[MVS] orthorhombic GeSiN2O (space group Pmm2), sulfur-for-nitrogen substitution (SN) (next to 1 Ge and 2 Si), substitution level 1/16: total spin magnetic moment of the cell = 1.001 μ_B, largest on-site spin moment = 0.367 μ_B
[DFT-PBEsol] Na2CdGeSe4 (space group I-4), neutral Na vacancy (site 1 of 2), 32-atom cell (remark: doubtful): total spin magnetic moment of the cell = 0.225 μ_B, largest on-site spin moment = 0.011 μ_B
[DFT-HSE06] stannite Cu2ZnSiTe4 (space group I-42m), Nb substituting for Zn, 1 in 4 (remark: doubtful: the moment doesn't fit the electron count, so bands are partly filled on this k-mesh): total spin magnetic moment of the cell = 1.25 μ_B, largest on-site spin moment = 1.116 μ_B
[DFT-r2SCAN] triclinic barium zinc diphosphate (space group P-1), gallium-for-zinc substitution (GaZn), substitution level 1/4: total spin magnetic moment of the cell = 1 μ_B, largest on-site spin moment = 0.258 μ_B
[DFT-PBEsol] FeSeO3F (space group P21/c), N substituting for O (site 1 of 3), 1 in 24 (remark: not the ground state): total spin magnetic moment of the cell = 39 μ_B, largest on-site spin moment = 3.887 μ_B
[HISS] trigonal ordered In0.875Ga0.125Te0.375Se0.625 (space group P3m1), neutral vacant indium site (VIn) (site 1 of 7), 48-atom supercell (remark: doubtful): total spin magnetic moment of the cell = 1 μ_B
[GAM] rhombohedral Cd3Hg2Zn2S7 (space group R3m), phosphorus-for-sulfur substitution (PS) (next to 3 Cd and 1 Hg), x_P = 3.57% (remark: doubtful: the moment doesn't fit the electron count, so bands are partly filled on this k-mesh): total spin magnetic moment of the cell = 0.557 μ_B, largest on-site spin moment = 0.133 μ_B
[DFT-PBEsol] monoclinic Cu2ZnSiSe3Te (space group Cm), neutral copper-on-tellurium antisite defect (CuTe), 32-atom supercell (remark: doubtful): total spin magnetic moment of the cell = 0.328 μ_B, largest on-site spin moment = 0.038 μ_B
[r2SCAN+rVV10] Rb3FeO3 (space group C2/m), In substituting for Fe, 1 in 4: total spin magnetic moment of the cell = 5 μ_B, largest on-site spin moment = 3.724 μ_B
[DFT-PBEsol] trigonal NaSrVF6 (space group P312), neutral vanadium self-interstitial, 27-atom supercell: total spin magnetic moment of the cell = 11 μ_B, largest on-site spin moment = 2.373 μ_B
[vdW-DF2] InNbO4 (space group P2/c), Cr substituting for In, 1 in 4: total spin magnetic moment of the cell = 3 μ_B, largest on-site spin moment = 2.737 μ_B
[WC] orthorhombic nickel(II) aluminate (space group Imma), neutral vacant aluminum site (VAl) (4-fold site), 28-atom supercell: total spin magnetic moment of the cell = 5 μ_B, largest on-site spin moment = 1.030 μ_B
[r2SCAN+D3(BJ)] monoclinic MgSn3Zn4O8 (space group Pm), nitrogen-for-oxygen substitution (NO) (site 8 of 8), substitution level 1/16: total spin magnetic moment of the cell = 1 μ_B, largest on-site spin moment = 0.121 μ_B
[DFT-r2SCAN] trigonal BaZnS2O8 (space group P-3), neutral vacant sulfur site (VS), 36-atom supercell: total spin magnetic moment of the cell = 6 μ_B, largest on-site spin moment = 1.410 μ_B
[DFT-r2SCAN] LN-type zinc tin trioxide, sodium-for-tin substitution (NaSn), substitution level 1/8: total spin magnetic moment of the cell = 3 μ_B, largest on-site spin moment = 0.232 μ_B
[r2SCAN+rVV10] calcium titanate-type magnesium aluminium oxide, tungsten-for-aluminum substitution (WAl), substitution level 1/12: total spin magnetic moment of the cell = 3 μ_B, largest on-site spin moment = 1.592 μ_B
[DFT-PBEsol] pyrochlore indium pyrosilicate, chromium-for-silicon substitution (CrSi), substitution level 1/8: total spin magnetic moment of the cell = 2 μ_B, largest on-site spin moment = 1.739 μ_B
[r2SCAN+D3(BJ)] monoclinic YInAlN3 (space group P21), neutral vacant aluminum site (VAl), 36-atom supercell: total spin magnetic moment of the cell = 3 μ_B, largest on-site spin moment = 0.682 μ_B
[WC] α-nickel(II) molybdate, iridium-for-molybdenum substitution (IrMo) (site 2 of 2), substitution level 1/4 (remark: doubtful: the moment doesn't fit the electron count, so bands are partly filled on this k-mesh): total spin magnetic moment of the cell = 7.667 μ_B, largest on-site spin moment = 1.496 μ_B
[DFT-PBEsol] BaCaSbBr (space group R-3m), neutral Ca vacancy, 32-atom cell: total spin magnetic moment of the cell = 2 μ_B, largest on-site spin moment = 0.271 μ_B
[DFT-r2SCAN] trigonal Cd3HgZn2Te6 (space group P3m1), neutral mercury-on-tellurium antisite defect (HgTe) (site 4 of 6), 36-atom supercell (remark: doubtful): total spin magnetic moment of the cell = 0.235 μ_B, largest on-site spin moment = 0.025 μ_B
[r2SCAN+D3(BJ)-ATM] rhombohedral ordered In0.5Al2.5N2As (space group R3), zinc-for-aluminum substitution (ZnAl) (site 2 of 3), substitution level 1/10 (remark: doubtful): total spin magnetic moment of the cell = 0.250 μ_B, largest on-site spin moment = 0.054 μ_B
[DFT-r2SCAN] rhombohedral In3Ga3WO12 (space group R3), neutral vacant gallium site (VGa), 38-atom supercell: total spin magnetic moment of the cell = 3 μ_B, largest on-site spin moment = 0.854 μ_B
[DFT-PBEsol] monoclinic Ca2Ti3O8 (space group C2/m), scandium-for-calcium substitution (ScCa), substitution level 1/8 (remark: doubtful): total spin magnetic moment of the cell = 0.251 μ_B, largest on-site spin moment = 0.020 μ_B
[DFT-PBEsol] WIr2Co (space group Amm2), In substituting for Ir (site 3 of 3), 1 in 16 (remark: doubtful): total spin magnetic moment of the cell = 4.36 μ_B
[DFT-r2SCAN] RhGaSe3, Sn substituting for Ga in a sheet, 1 in 4 (remark: doubtful): total spin magnetic moment of the cell = 0.334 μ_B, largest on-site spin moment = 0.071 μ_B
[TASK] tetragonal HgCoC4N4Se4 (space group I-4), boron-for-carbon substitution (BC), x_B = 12.5%: total spin magnetic moment of the cell = 6.995 μ_B, largest on-site spin moment = 2.877 μ_B
[DFT-r2SCAN] palmierite-type barium orthovanadate, hydrogen-for-oxygen substitution (H_O) (5-fold site), substitution level 1/16: total spin magnetic moment of the cell = 1 μ_B, largest on-site spin moment = 0.665 μ_B
[r2SCAN+rVV10] tetragonal trilead tetraoxide (space group P42/mbc), strontium-for-lead substitution (SrPb) (6-fold site), substitution level 1/12 (remark: doubtful: the moment doesn't fit the electron count, so bands are partly filled on this k-mesh): total spin magnetic moment of the cell = 1.635 μ_B, largest on-site spin moment = 0.141 μ_B
[r2SCAN+D3(BJ)] Cd2Hg3ZnSe6 (space group P3m1), neutral Hg vacancy (site 2 of 3), 36-atom cell (remark: doubtful: the moment doesn't fit the electron count, so bands are partly filled on this k-mesh): total spin magnetic moment of the cell = 0.758 μ_B, largest on-site spin moment = 0.088 μ_B
[DFT-r2SCAN] delafossite copper indium oxide, niobium-for-indium substitution (NbIn), substitution level 1/7 (remark: doubtful: the moment doesn't fit the electron count, so bands are partly filled on this k-mesh): total spin magnetic moment of the cell = 0.888 μ_B, largest on-site spin moment = 0.728 μ_B
[DFT-PBEsol] monoclinic strontium orthogermanate (space group P21/c), niobium-for-germanium substitution (NbGe), substitution level 1/4: total spin magnetic moment of the cell = 0.916 μ_B, largest on-site spin moment = 0.506 μ_B